hydroxylated monoclinic HfO2(-111), with 2.3 terminal OH and 2.3 bridging OH per nm², N atom (bonded to 2 C and Si, and to Hf of the surface) of intact adsorbed SiH2(NMe2)2, coverage 0.76 per nm²; PBEsol ΔSCF on r2SCAN+rVV10 geometries (remark: its lab check passed, but had no case like this; a bond of the surface opens); core-level N 1s binding energy (from the vacuum level of the adsorbate-free surface, calibrated to one measured line): 403.92 eV
(0001) face of beta-Si<sub>3</sub>N<sub>4</sub> bearing 6.0 NH<sub>2</sub> and 6.0 NH species per square nanometre, N atom (in C6H18N3Zr; bonded to 2 C and Zr; one of 2 alike) of the adsorbed product of the step N-Zr(NEtMe)3* + NH3 → N-Zr(NH2)(NEtMe)2* + HNEtMe (earlier: Zr(NEtMe)4 binds at N-H and loses NEtMe as HNEtMe), adsorbate coverage of 0.67 per nm²; HSE06 ΔSCF on r2SCAN+rVV10 geometries (remark: its lab check passed, but had no case like this; the product may have lower forms); core-level N 1s binding energy (from the vacuum level of the adsorbate-free surface, calibrated to one measured line): 401.07 eV; core-level N 1s binding-energy shift (relative to the substrate's own line): 0.63 eV
amorphous SiO2 with 4.1 F per nm², N atom (bonded to 2 C, and to Si of the surface) of intact adsorbed 1,2,4-triazole, coverage 0.69 per nm²; HSE06 ΔSCF on r2SCAN+rVV10 geometries (remark: its lab check passed, but had no case like this; one small patch, and a learned potential made the glass; the surface is metastable, as it has a lower form); core-level N 1s binding energy (from the vacuum level of the adsorbate-free surface, calibrated to one measured line): 406.53 eV